DFT results

formula; symmetry; case; functional; remark; result
WRuGe2; Fm-3m; neutral W on the Ge site, vs. pure elements, 32 atoms/cell; r2SCAN+SOC; -; E_form -0.43 eV
ZrTa3Nb4; P4/mmm; neutral Zr monovacancy, simulation box of 32 atoms; DFT (r2SCAN); -; "avg. 1NN radial relaxation around the defect (+ outward, − inward) -0.243 Å; largest host-atom relaxation distance 0.243 Å"
WCr4 (110); I4/m; 9.2 Å thick layer; hybrid DFT (HSE06); -; electron work function 3.85 eV
Bi2Sb4Se3Te6; P1; As on the Se site (next to 1 Bi and 5 Sb), 1 out of 6; optPBE-vdW; doubtful: it includes the strain energy of another functional's geometry; ΔE_sub 1.19 eV
V5Mn6Si; Cmmm; -; DFT-PBEsol; -; ΔEf -0.41 eV/atom
Hf3ZrFe4Cu2; P1; -; DFT-PBEsol; -; ΔEf -0.14 eV/atom
Hf2FePdCu2Al2; Pmm2; neutral Al monovacancy, vs. pure elements, 32 atoms/cell; MACE-MPA-0 (machine-learned potential); -; E_form 2.87 eV
ordered Ge2.5Si2.5C; P1; neutral Li interstitial defect, simulation box of 48 atoms; hybrid DFT (HSE06); -; electronic DOS in a window of about ±0.4 eV centered on the Fermi energy 0.083 states/eV per atom
CoCu5Al; I4mm; -; DFT-PBEsol; -; net magnetic moment μ 0.23 μB/atom
IrPt3Sb8; R-3; neutral He interstitial defect, vs. pure elements, 24 atoms/cell; AM05; doubtful: it includes the strain energy of another functional's geometry; E_form 1.97 eV
MgPd2As; Cmcm; (001) surface, 10.8 Å film; DFT-PBEsol; -; computed energy band gap 0.00 eV
Mg2SnSiP4; I-4; Pb on the Sn site, 1 out of 8; GW (G0W0 from r2SCAN); -; "computed largest Eg near the Fermi energy 2.142 eV; computed HOMO-LUMO gap 2.142 eV"